Relaxed structures from a DFT study of atomic I adsorbed on Ru/Si-terminated CsCl-type RuSi(110) precovered with 5.1 I per nm²

They can include metastable forms and reference structures, such as a clean host or a free molecule. Learned potentials proposed many of the starting structures, and made any amorphous part.

A slab (I6Ru32Si32), relaxed in rev-vdW-DF2 with the first 32 atoms held:
70
Lattice="10.1525 0 0 -3.3842 9.5719 0 0 0 22.5" pbc="T T F"
Ru 0.846 1.196 6
Si 3.384 1.196 6
Ru 5.922 1.196 6
Si 8.46 1.196 6
Si 0 3.59 6
Ru 2.538 3.59 6
Si 5.076 3.59 6
Ru 7.614 3.59 6
Ru -0.846 5.982 6
Si 1.692 5.982 6
Ru 4.23 5.982 6
Si 6.768 5.982 6
Si -1.692 8.375 6
Ru 0.846 8.375 6
Si 3.384 8.375 6
Ru 5.922 8.375 6
Si 0 0 8.072
Ru 2.538 0 8.072
Si 5.076 0 8.072
Ru 7.614 0 8.072
Ru -0.846 2.393 8.072
Si 1.692 2.393 8.072
Ru 4.23 2.393 8.072
Si 6.768 2.393 8.072
Si -1.692 4.786 8.072
Ru 0.846 4.786 8.072
Si 3.384 4.786 8.072
Ru 5.922 4.786 8.072
Ru -2.538 7.179 8.072
Si 0 7.179 8.072
Ru 2.538 7.179 8.072
Si 5.076 7.179 8.072
Ru 0.842 1.211 10.089
Ru 5.926 1.195 10.12
Ru 2.561 3.575 10.107
Ru 7.617 3.587 10.12
Ru -0.84 5.967 10.081
Ru 4.252 5.965 10.106
Si -1.691 8.375 10.143
Ru 0.862 8.375 10.081
Ru 5.907 8.375 10.089
Si 3.39 1.203 10.195
Si 8.451 1.203 10.206
Si 0.005 3.588 10.198
Si 5.083 3.585 10.224
Si 1.706 5.973 10.166
Si 6.765 5.974 10.195
Si 3.387 8.371 10.197
Si 10.121 0.022 12.127
Ru 0.852 4.83 12.142
Ru -2.535 7.227 12.11
Ru 2.498 7.16 12.142
Ru -0.89 9.553 12.109
Ru -0.839 2.427 12.181
Ru 4.199 2.368 12.208
Si 6.772 2.39 12.235
Si 3.428 4.755 12.246
Ru 5.935 4.825 12.207
Si -0.005 7.182 12.165
Ru 4.2 9.554 12.181
Si 1.688 2.395 12.34
Si -1.688 4.806 12.307
Si 5.072 7.183 12.339
Si 1.675 9.561 12.3
I -1.302 8.104 14.541
I 2.122 5.679 14.565
I 4.544 1.608 14.829
I 0.13 2.292 14.777
I 6.791 4.75 14.823
I 4.647 8.689 14.777

A slab (I6Ru32Si32), relaxed in rev-vdW-DF2 with the first 32 atoms held:
70
Lattice="10.1525 0 0 -3.3842 9.5719 0 0 0 22.5" pbc="T T F"
Ru 0.846 1.196 6
Si 3.384 1.196 6
Ru 5.922 1.196 6
Si 8.46 1.196 6
Si 0 3.59 6
Ru 2.538 3.59 6
Si 5.076 3.59 6
Ru 7.614 3.59 6
Ru -0.846 5.982 6
Si 1.692 5.982 6
Ru 4.23 5.982 6
Si 6.768 5.982 6
Si -1.692 8.375 6
Ru 0.846 8.375 6
Si 3.384 8.375 6
Ru 5.922 8.375 6
Si 0 0 8.072
Ru 2.538 0 8.072
Si 5.076 0 8.072
Ru 7.614 0 8.072
Ru -0.846 2.393 8.072
Si 1.692 2.393 8.072
Ru 4.23 2.393 8.072
Si 6.768 2.393 8.072
Si -1.692 4.786 8.072
Ru 0.846 4.786 8.072
Si 3.384 4.786 8.072
Ru 5.922 4.786 8.072
Ru -2.538 7.179 8.072
Si 0 7.179 8.072
Ru 2.538 7.179 8.072
Si 5.076 7.179 8.072
Ru 0.848 1.201 10.129
Ru 5.92 1.209 10.097
Ru 2.543 3.591 10.116
Ru 7.651 3.571 10.118
Ru -0.825 5.974 10.111
Ru 4.241 5.974 10.087
Ru 0.815 8.391 10.104
Si 3.379 8.376 10.146
Ru 5.934 8.382 10.082
Si 3.38 1.21 10.208
Si 8.461 1.202 10.198
Si 0.014 3.587 10.223
Si 5.081 3.591 10.201
Si 1.7 5.972 10.193
Si 6.778 5.968 10.165
Si -1.695 8.372 10.196
Ru 5.945 4.817 12.148
Ru 2.535 7.231 12.117
Ru 7.556 7.162 12.14
Ru 4.184 9.544 12.12
Si 5.037 0.023 12.155
Ru 9.31 2.349 12.243
Si 1.707 2.412 12.217
Ru 4.224 2.432 12.177
Si -1.643 4.749 12.239
Ru 0.849 4.833 12.198
Si -0.017 7.177 12.213
Si 5.065 7.169 12.166
Si 6.736 9.529 12.206
Ru -0.871 9.551 12.222
Si 6.763 2.372 12.341
Si 3.393 4.802 12.373
I 7.245 5.736 14.567
I 3.789 8.184 14.561
I 5.257 2.282 14.756
I 1.876 4.756 14.784
I 9.306 2.082 14.911
I -1.08 9.403 14.9

A slab (I6Ru32Si32), relaxed in rev-vdW-DF2 with the first 32 atoms held:
70
Lattice="10.1525 0 0 -3.3842 9.5719 0 0 0 22.5" pbc="T T F"
Ru 0.846 1.196 6
Si 3.384 1.196 6
Ru 5.922 1.196 6
Si 8.46 1.196 6
Si 0 3.59 6
Ru 2.538 3.59 6
Si 5.076 3.59 6
Ru 7.614 3.59 6
Ru -0.846 5.982 6
Si 1.692 5.982 6
Ru 4.23 5.982 6
Si 6.768 5.982 6
Si -1.692 8.375 6
Ru 0.846 8.375 6
Si 3.384 8.375 6
Ru 5.922 8.375 6
Si 0 0 8.072
Ru 2.538 0 8.072
Si 5.076 0 8.072
Ru 7.614 0 8.072
Ru -0.846 2.393 8.072
Si 1.692 2.393 8.072
Ru 4.23 2.393 8.072
Si 6.768 2.393 8.072
Si -1.692 4.786 8.072
Ru 0.846 4.786 8.072
Si 3.384 4.786 8.072
Ru 5.922 4.786 8.072
Ru -2.538 7.179 8.072
Si 0 7.179 8.072
Ru 2.538 7.179 8.072
Si 5.076 7.179 8.072
Ru 0.859 1.193 10.091
Ru 5.924 1.191 10.121
Ru 2.557 3.58 10.108
Ru 7.582 3.602 10.104
Ru -0.842 5.979 10.085
Ru 4.229 5.98 10.129
Ru 0.876 8.35 10.116
Ru 5.912 8.379 10.095
Si 3.402 1.179 10.202
Si 8.46 1.193 10.183
Si 0.001 3.587 10.152
Si 5.066 3.581 10.223
Si 1.707 5.975 10.196
Si 6.76 5.988 10.185
Si -1.689 8.38 10.163
Si 3.38 8.38 10.225
Ru -0.844 2.449 12.117
Ru 0.789 4.757 12.135
Ru -2.54 7.234 12.123
Ru -0.881 9.529 12.147
Ru 7.619 0.038 12.178
Si 1.708 2.351 12.222
Ru 4.185 2.381 12.202
Si 6.765 2.401 12.206
Si 3.353 4.749 12.237
Ru 5.928 4.805 12.224
Si 8.428 4.829 12.152
Si 0.044 7.137 12.213
Ru 2.548 7.142 12.241
Si 5.098 7.202 12.2
Si 10.126 0.042 12.281
Si 5.091 0.002 12.382
I -1.28 7.952 14.544
I 0.348 3.424 14.575
I 4.641 1.446 14.783
I 5.216 9.557 14.775
I 6.003 5.053 14.901
I 2.547 6.814 14.906

A slab (I6Ru32Si32), relaxed in rev-vdW-DF2 with the first 32 atoms held:
70
Lattice="10.1525 0 0 -3.3842 9.5719 0 0 0 22.5" pbc="T T F"
Ru 0.846 1.196 6
Si 3.384 1.196 6
Ru 5.922 1.196 6
Si 8.46 1.196 6
Si 0 3.59 6
Ru 2.538 3.59 6
Si 5.076 3.59 6
Ru 7.614 3.59 6
Ru -0.846 5.982 6
Si 1.692 5.982 6
Ru 4.23 5.982 6
Si 6.768 5.982 6
Si -1.692 8.375 6
Ru 0.846 8.375 6
Si 3.384 8.375 6
Ru 5.922 8.375 6
Si 0 0 8.072
Ru 2.538 0 8.072
Si 5.076 0 8.072
Ru 7.614 0 8.072
Ru -0.846 2.393 8.072
Si 1.692 2.393 8.072
Ru 4.23 2.393 8.072
Si 6.768 2.393 8.072
Si -1.692 4.786 8.072
Ru 0.846 4.786 8.072
Si 3.384 4.786 8.072
Ru 5.922 4.786 8.072
Ru -2.538 7.179 8.072
Si 0 7.179 8.072
Ru 2.538 7.179 8.072
Si 5.076 7.179 8.072
Ru 0.859 1.199 10.097
Ru 5.911 1.203 10.087
Si 8.462 1.192 10.146
Ru 2.509 3.618 10.117
Ru 7.616 3.602 10.082
Ru -0.844 5.986 10.129
Ru 4.216 6 10.111
Ru 0.845 8.38 10.116
Ru 5.947 8.352 10.104
Si 3.383 1.202 10.201
Si 0.005 3.591 10.198
Si 5.059 3.594 10.165
Si 1.685 5.995 10.223
Si 6.766 5.978 10.196
Si -1.678 8.375 10.208
Si 3.372 8.379 10.192
Ru 7.663 0.015 12.117
Ru 9.297 2.338 12.12
Ru 4.251 2.425 12.148
Ru 5.926 4.724 12.141
Ru 2.578 0.007 12.177
Si 6.763 2.379 12.167
Si 8.431 4.74 12.207
Ru 0.804 4.774 12.243
Si 3.333 4.82 12.239
Ru 7.602 7.148 12.223
Si 0.013 7.198 12.217
Ru 2.583 7.197 12.198
Si 5.081 7.162 12.213
Si -3.349 9.543 12.154
Si 1.675 2.381 12.339
Si 5.089 0.012 12.37
I 8.142 1.516 14.561
I 4.681 3.959 14.567
I 2.097 0.927 14.756
I 2.17 8.134 14.786
I 0.555 4.677 14.91
I 7.533 6.9 14.9

A slab (I6Ru32Si32), relaxed in rev-vdW-DF2 with the first 32 atoms held:
70
Lattice="10.1525 0 0 -3.3842 9.5719 0 0 0 22.5" pbc="T T F"
Ru 0.846 1.196 6
Si 3.384 1.196 6
Ru 5.922 1.196 6
Si 8.46 1.196 6
Si 0 3.59 6
Ru 2.538 3.59 6
Si 5.076 3.59 6
Ru 7.614 3.59 6
Ru -0.846 5.982 6
Si 1.692 5.982 6
Ru 4.23 5.982 6
Si 6.768 5.982 6
Si -1.692 8.375 6
Ru 0.846 8.375 6
Si 3.384 8.375 6
Ru 5.922 8.375 6
Si 0 0 8.072
Ru 2.538 0 8.072
Si 5.076 0 8.072
Ru 7.614 0 8.072
Ru -0.846 2.393 8.072
Si 1.692 2.393 8.072
Ru 4.23 2.393 8.072
Si 6.768 2.393 8.072
Si -1.692 4.786 8.072
Ru 0.846 4.786 8.072
Si 3.384 4.786 8.072
Ru 5.922 4.786 8.072
Ru -2.538 7.179 8.072
Si 0 7.179 8.072
Ru 2.538 7.179 8.072
Si 5.076 7.179 8.072
Ru 0.848 1.198 10.129
Ru 5.928 1.197 10.121
Ru 2.553 3.575 10.107
Ru 7.649 3.57 10.116
Ru -0.841 5.979 10.085
Ru 4.238 5.971 10.091
Ru 0.823 8.402 10.104
Ru 5.915 8.384 10.095
Si 3.389 1.209 10.223
Si 8.454 1.199 10.225
Si 0.012 3.578 10.196
Si 5.098 3.579 10.202
Si 1.695 5.982 10.153
Si 6.765 5.978 10.163
Si -1.7 8.381 10.185
Si 3.387 8.377 10.183
Ru 0.854 4.849 12.135
Ru 5.951 4.833 12.147
Ru 2.487 7.158 12.118
Ru 7.562 7.162 12.123
Si 5.067 0.001 12.206
Ru -0.809 2.396 12.241
Si 1.716 2.434 12.238
Ru 4.226 2.44 12.201
Si -1.638 4.758 12.213
Si 3.429 4.785 12.221
Si -0.051 7.196 12.152
Si 6.754 9.544 12.201
Ru -0.862 9.56 12.225
Ru 4.196 9.555 12.179
Si 5.028 7.191 12.28
Si 6.771 2.379 12.382
I 7.306 5.735 14.544
I 1.956 5.715 14.576
I 5.259 2.322 14.783
I 4.574 8.648 14.775
I -0.497 2.504 14.906
I -1.069 9.404 14.901
